Computed values

## CdLi2Se4Si [Pmn21, no. 31]
HSE06 results
calculated band gap: 3.03 eV

## Zr6Ti12TaSbO40 [P2]
r²SCAN results
shear modulus: 79 GPa
Young's modulus: 207 GPa

## CHfN4Sc3Zr [R3m, no. 160]
r²SCAN results
density: 6.67 g/cm³
energy above competing phases: 14 meV/atom
cohesive energy: 7.03 eV/atom
states at Fermi level: 0.12 per eV per atom

## Li2Mg2SiSr2Te3 [P-3m1, no. 164]
DD-r2SCANH with spin-orbit coupling results
calculated band gap: 1.41 eV